Simulation summary

- SrCu2Se2(10-11) surface (space group P-3m1), 9.5 Å thick: DFT (r2SCAN) electron affinity (EA) 2.5 eV